I/Cu(111) at a coverage of 4.6 atoms/nm², recoil ejection of I from the surface, I recoil perpendicular to and away from the surface, outermost site, 3 I–Cu surface bonds, cell area 0.66 nm², 0 K
functional: PBEsol on r2SCAN geometries
remark: the same calculation in r2SCAN missed its lab check on differences between elements' cohesive energies
frozen-atom removal energy (to take neutral I far away with every atom frozen): 3.09 eV

reconstructed bare monoclinic HfO2(001) with 0.9 nm⁻² of O sites then each taken by 2 Br, recoil ejection of Br from the surface, momentum imparted along the outward normal to Br lying 0.69 Å below the uppermost atom and held to the surface by 3 Br-Hf bonds, 1.06 nm² surface cell at 0 K
functional: HSE06 on r2SCAN geometries
remark: not checked against measurements
frozen-atom removal energy (to take neutral Br far away with every atom frozen): 5.33 eV